{"compound": "Hg2Zn2S2TeSe", "space_group": "Cm", "method": "vdW-DF-C09", "HgZnSSe–HgZnSTe mixing energy (Cm endmembers as reference) [meV/atom]": 4.667}